O at the Σ9 (114)[1-10] symmetric tilt grain boundary in fcc Ir, substituting for Ir, 0.8 solute atoms per nm² by r2SCAN (remark: a lower structure may exist) => closest O-Ir approach 2.07 angstrom, Bader-analysis charge state of the oxygen solute (negative = electrons gained) -0.91 e, Δδn (normal expansion, relative to clean GB) -0.01 angstrom